## α-Al2O3 (R-3c), Ge on Al's site next to Mg on Al's site, charge -1, spin 1/2, about C3 symmetry, nucleus: O with 4 Al at 1.83 to 2.00 Å, 4.22 Å from the atom with the most spin, mean of 3 alike
r2SCAN on HSE06 geometries results
remark: this charge is never the stable one
quadrupole coupling eQVzz/h of ¹⁷O: 2.08 MHz
net spin on the atom (in its Voronoi cell): 0.006 electrons